Computed values

At the r2SCAN level, SnMgCuLiS4(100) (I-4) shows a surface energy γ of 0.70 J m-2.